With r2SCAN, we obtain for Co6 Fe5 Ge1 (No. 71) a ΔE_f of -0.23 eV/atom.

With r2SCAN, we obtain for a neutral Ga vacancy (site 4 of 6) in As1 Ga3 N1 P1 (No. 156) (36-atom host supercell, chemical potentials taken from the elemental phases) an E_f of 2.65 eV.

Calculations on Au1 Ni4 Zn3 (No. 51) with r2SCAN yield an a of 8.351 Å, a lattice constant b of 5.466 Å and a unit-cell edge length c of 4.288 Å.

Calculations on Sc substituting for Hf in MgHfZrPd (P4mm) (1 in 8) with r2SCAN yield an a of 3.270 Å, a unit-cell edge length c of 7.440 Å, a ⟨d⟩ from the doped site to its 13 NNs of 3.070 Å and a change in cell volume per atom of -0.142 %.

With r2SCAN, we obtain for Al1 C1 Zr2 (No. 166) an a of 3.316 Å and a unit-cell edge length c of 21.79 Å.

In experiments on Ta (bcc, Im-3m), the work function is 4.19 eV. Calculations on the (311) surface of Ta (Im-3m) (3.5 Å film) with PBEsol yield an E_vac − E_F of 4.05 eV.

Calculations on Ag1 Cu2 Pd3 (No. 164) with PBEsol yield a bulk modulus B of 176 GPa.

Calculations on Al1 Co4 Ga3 Hg4 Rh4 (No. 215) with MACE-MPA-0 (machine-learned potential) yield a bulk modulus B of 164 GPa.

With HISS, we obtain for a neutral O interstitial in RuRh3Al4 (Pmmm) (32-atom cell) a DOS within ~0.4 eV of E_F of 0.169 states/eV per atom.

Calculations on a neutral Sb-on-Ga antisite defect (site 1 of 3) in As4 Ga3 In3 Sb2 (No. 25) (24-atom simulation cell) with HSE06 yield a computed highest occupied to lowest unoccupied eigenvalue gap of 0.000 eV.

With optB88-vdW, we obtain for a (001)-oriented Cs2 H2 Pd1 surface (No. 58) (16.3 Å thick) (remark: doubtful: it includes the strain energy of another functional's geometry) a γ_surf of 0.29 J m-2.

Calculations on Si substituting for As in As2 Cu2 Hf1 (No. 164) (1-in-18 replacement) with r2SCAN+SOC yield a DOS within ~0.4 eV of E_F of 0.149 states/eV per atom.